r2SCAN+rVV10 predicts that a 180° ferroelectric domain wall lying in the (11-20) plane of wurtzite Al0.833Lu0.167N ((11-20) armchair IDB, one 240-site random-alloy cell) has a mean bond length of Al (inside a domain) of 1.908 Å, a mean bond length of Lu (inside a domain) of 2.148 Å, a mean bond length of Al (at the wall) of 1.902 Å and a mean bond length of Lu (at the wall) of 2.148 Å.